Calculated properties

Within r²SCAN+D4, antimony incorporated on the tellurium sublattice (SbTe) (site 1 of 2) in Cd<sub>4</sub>HgS<sub>3</sub>Te<sub>2</sub> [No. 8] (1 of 6 replaced) is found to have a substitution energy of 1.57 eV. Within BEEF-vdW, the (100) face of lutetium cobalt hydride (LuCoH<sub>3</sub>) [No. 63] (7.1 Å thick layer) (remark: doubtful: it includes the strain energy of another functional's geometry) is found to have a surface energy of 1.49 J/m2. The neutral carbon interstitial (C<sub>i</sub>) in zirconium nickel germanide (Zr<sub>4</sub>NiGe) [No. 97] (calculated in a cell of 24 atoms) was studied in DFT-LDA, where its density of states within about 0.4 eV of the Fermi level equals 1.028 states/eV per atom. Within mBEEF, BaSn2Te3 [P-3m1] is found to have an electron effective mass of 0.21 m_e. Carbon incorporated on the nitrogen sublattice (CN) (site 3 of 6) in scandium indium aluminum nitride (Sc<sub>4</sub>In<sub>3</sub>AlN<sub>8</sub>) [No. 25] (1 of 16 replaced) was studied in r2SCAN meta-GGA, where its lattice constant a equals 3.205 Å, its lattice constant b equals 6.442 Å, its lattice constant c equals 8.973 Å, its mean distance from the doped site to its 6 nearest neighbours equals 2.277 Å and its change in volume per atom equals 0.698 %. the Ti-Nb-Co-Cu compound TiNbCo<sub>2</sub>Cu [No. 26] was studied in DFT-LDA, where its density of states within about 0.4 eV of the Fermi level equals 0.861 states/eV per atom. Within N12, IrRuPtNiSi<sub>4</sub> [No. 46] is found to have a volume of 13.0 Å³/atom. rubidium triiodide(010) [No. 62] (13.1 Å thick layer) was studied in r2SCAN meta-GGA, where its electron affinity equals 4.01 eV. Within WC, the (100) face of potassium gold telluride (KAuTe<sub>2</sub>) [No. 127] (12.1 Å thick layer) is found to have an electron affinity of 4.25 eV. tin tantalum selenide (Sn<sub>2</sub>TaSe<sub>6</sub>) [No. 148] was studied in DFT-LDA (remark: doubtful: it includes the strain energy of another functional's geometry), where its formation energy equals -0.45 eV/atom. palmierite-type K<sub>2</sub>PbMo<sub>2</sub>O<sub>8</sub> was studied in GAM (remark: doubtful), where its electron effective mass equals 1.51 m_e. AgSnAsTe3 [P21/m] was studied in WC (remark: doubtful: it includes the strain energy of another functional's geometry), where its formation energy equals -0.05 eV/atom.